Simulation summary

According to PBEsol, CaBeO₂ (I-42d) has a hole effective mass (harmonic mean over directions) of 1.278 m_0. According to PET-MAD-S 1.6 (machine-learned potential), In₃S₄ (Cmmm) (-2% uniaxial strain along [010]) has an E_strained − E_unstrained of 3.196 meV per atom and a uniaxial stress (+ tensile, − compressive) of -2.312 GPa.